Computed values

| Formula | Case | Functional | Remark | Binding energy E$_b$ of the carbon 1s level with respect to the vacuum level of the surface without adsorbates (calibrated to one measured line) [eV] |
|---|---|---|---|---|
| a-SiO$_2$ with OH coverage of 4.1 nm⁻² | C atom (in a molecule with no bond to the surface; bonded to 3 H and C; one of 2 alike) of intact adsorbed acetone, θ = 0.69 nm⁻² | PBEsol ΔSCF on r²SCAN+rVV10 geometries | its lab check passed, but had no case like this; one small patch, and a learned potential made the glass; the surface is metastable, as it has a lower form; at best metastable, as a reacted form is lower | 290.99 |